{"formula": "CaTl2Si2", "sg": "#99", "case": "ε_biax = -1% in the (110) plane", "xc": "PBEsol", "(110) out-of-plane strain [%]": 0.626}
{"formula": "InYAl2N4", "sg": "#111", "case": "ε_biax = +1% in the (110) plane", "xc": "PBE", "(110) out-of-plane strain [%]": -0.697}
{"formula": "LaIn2Sn", "sg": "#123", "case": "ε_biax = +0.5% in the (110) plane", "xc": "PBE", "(110) out-of-plane strain [%]": -0.394}
{"formula": "CePd2Ga2", "sg": "#129", "case": "ε_biax = +1.5% in the (110) plane", "xc": "PBEsol", "(110) out-of-plane strain [%]": -2.311}
{"formula": "Fe6PtNi", "sg": "#123", "case": "ε_biax = -1.5% in the (110) plane", "xc": "PBEsol", "(110) out-of-plane strain [%]": 2.090}
{"formula": "Co3Ni3PdZn", "sg": "P4mm", "case": "-0.5% biaxial strain in the (110) plane", "xc": "PBEsol", "(110) out-of-plane strain [%]": 0.610}
{"formula": "alpha-Sr2VO4", "case": "ε_biax = +0.75% in the (110) plane", "xc": "r2SCAN", "(110) out-of-plane strain [%]": -0.492}
{"formula": "Sr2Pb2ZrSnTi2O12", "sg": "#107", "case": "ε_biax = -2% in the (110) plane", "xc": "PBEsol", "(110) out-of-plane strain [%]": 1.427}
{"formula": "Ti4Ru5Ni", "sg": "#123", "case": "ε_biax = -1% in the (110) plane", "xc": "PBEsol", "(110) out-of-plane strain [%]": 0.816}
{"formula": "HfO2", "sg": "P42/nmc", "case": "-2% biaxial strain in the (110) plane", "xc": "PBE", "(110) out-of-plane strain [%]": 0.779}
{"formula": "L10 PtMn", "case": "ε_biax = +1% in the (110) plane", "xc": "PBEsol", "remark": "not the ground state", "(110) out-of-plane strain [%]": -1.113}
{"formula": "HgZn2Sn3P6", "sg": "#115", "case": "ε_biax = -2% in the (110) plane", "xc": "PBE", "(110) out-of-plane strain [%]": 2.005}